## zinc-blende AlP in F-43m, Gd on Al's site
r²SCAN results
net atomic charge of Gd from Bader analysis, defect charge state 0: 1.69 e